Calculated properties

Q: What does DFT-r2SCAN give for Al3P2Sb in P-4m2, no. 115?
A: The a is 4.041 Å and the unit-cell edge length c is 17.07 Å.

Q: What does DFT-PBEsol give for the (111) surface of Mg2Rh6C in Fm-3m (9.0 Å film)?
A: The density of electronic states g(E) within roughly 0.2 eV on either side of the Fermi level is 0.751 states/eV per atom.

Q: What does DFT (LDA) give for a (110) slab of AuBiSr in F-43m, no. 216 (5.0 Å thick film)?
A: The EA is 2.44 eV.

Task: estimate the DFT-PBEsol result for a (101) slab of Co4Ir in I4/mmm, no. 139 (7.6 Å thick film).
Answer: workfunction 4.62 eV

Task: estimate the DFT-r2SCAN result for Au2Mg4Sn in R-3m, no. 166.
Answer: a 4.634 Å, unit-cell edge length c 23.57 Å, ρ 6.932 g/cc, mean nearest-neighbor separation 2.756 Å and minimum atomic pair distance r_min 2.684 Å

Q: What does DFT-r2SCAN give for Fe2InY2 in P2/m, no. 10?
A: The incompressibility is 84 GPa.

Q: What does PET-OMAD-S (machine-learned potential) give for BiHg4In2SbSr2 in Cm, no. 8?
A: The E_form is -0.39 eV/atom.

Task: estimate the PET-OMAD-S (machine-learned potential) result for Pd5AuIn6 in P2/m (remark: doubtful).
Answer: G_H 26.73 GPa, Young's modulus E in the Hill approximation 74.65 GPa, Voigt-Reuss-Hill Poisson ratio ν_VRH 0.396, longitudinal sound velocity v_l (polycrystalline) 3.726 km/s, transverse elastic wave velocity in the polycrystal 1.544 km/s and Debye temperature from elastic constants 200.3 K

Q: What does HISS give for Ga substituting for Ge (9-fold site) in Y5Ge6 in Cmmm (8.33% Ga) (remark: doubtful: the cells may differ in a second way, such as a distortion that only some of them made, so their differences needn't come from the stated change)?
A: The density of electronic states g(E) within roughly 0.4 eV on either side of the Fermi level is 0.327 states/eV per atom.

Task: estimate the r2SCAN+SOC result for a (100) slab of CuGe2Hf in P4/nmm, no. 129 (7.5 Å thick film).
Answer: workfunction 4.47 eV

Task: estimate the DFT-PBEsol result for a (001) slab of CaIn2Pd in Cmcm, no. 63 (7.7 Å thick film).
Answer: workfunction 3.88 eV

Q: What does mTASK give for a F substitutional on O (site 5 of 12) in RbHSeO4 (rubidium hydrogen selenate) in P1, no. 1 (8.33% F doping)?
A: The total magnetic moment per cell is 1 Bohr magnetons and the largest local magnetic moment (spin contribution) is 0.235 Bohr magnetons.

Q: What does mBEEF give for Hf2Zr3TiFeSe2 in Cm (remark: doubtful: it includes the strain energy of another functional's geometry)?
A: The E_form is -0.59 eV/atom.

Q: What does DFT-HSE06 give for a Sb substitutional on S (site 1 of 3) in 6H-zinc sulfide in P63mc, no. 186 (1 of 24 replaced) (remark: doubtful: a missing or small moment may come from starting with too little spin, or none)?
A: The calculated HOMO-LUMO energy gap ΔE_HL is 0.000 eV.

Q: What does SevenNet-0 (machine-learned potential) give for Hg2S3SeZn2 in Cm, no. 8 (remark: without LO-TO splitting)?
A: The ω_max(Γ) is 272 cm-1.

Task: estimate the PET-MAD-S 1.6 (machine-learned potential) result for a (10-10) slab of PoY in Fm-3m, no. 225 (7.6 Å thick film).
Answer: specific surface energy 0.57 J/m^2